TASK run on interstitial Zn near the interface of amorphous SiO2 on amorphous InGaZnO4 (model 2), 3.9 Å into the amorphous SiO2 from interface 2, bonded to 3 O at charge +2, unbonded at charge 0 (remark: one site in one model; shallow levels aren't counted; its depth differs with its charge) finished: thermodynamically stable charge state for all Fermi levels in the gap of amorphous InGaZnO₄ = 2 e